Computed values

## α-cristobalite SiO2(101) with 4.9 single silanols per nm², etch step (*O)SiF3 + CHF3(g) → *OCHF2 + SiF4(g) (CHF3 breaking the last Si-O back bond; once the site has reacted with 2 HF), 1.63 nm² cell
r2SCAN+rVV10 results
remark: so low a frequency is only rough
lower bound on the transition state's imaginary frequency: 74 cm-1